TiSeTe in R3m, sheet, 3 layers by LDA → work function 5.57 eV
PdTeSe (11-20) in #156, thickness t = 7.8 Å by PBEsol → work function 4.75 eV
Fe2P2S3Se3 in Cm, sheet, 1 layer by LDA → work function 5.20 eV
half-Heusler ScAuSn in F-43m, (110) surface, 11.5 Å film by PBE → work function 4.15 eV